rev-vdW-DF2 predicts that O₃ adsorbate on the clean (110) surface of tantalum (coverage 0.81 per nm², reacted: split into 3 × O (on Ta), 2 O-O bonds opened) has a closest bonding distance of adsorbate O to surface Ta of 2.02 Å.
r²SCAN+rVV10 gives iPrOH adsorbed on bare θ-TaN(0001), ending in Ta (coverage 1.12 × 10¹⁴ cm⁻², molecular state) (remark: the surface is metastable, as it has a lower form; at best metastable, as a reacted form is lower in r2SCAN+rVV10) a closest bonding distance of adsorbate O to surface Ta of 2.17 Å, a largest C-O bond length change, adsorbed minus free molecule of 0.041 Å and a largest Δr(C–C) upon adsorption of -0.010 Å.